First-principles data

Calculations on CoPdNi2Ge2Si2 (Pmm2) ((1+1) SL) with DFT (r2SCAN) yield a mean distance from Pd to its 12 nearest neighbours of 2.725 Å.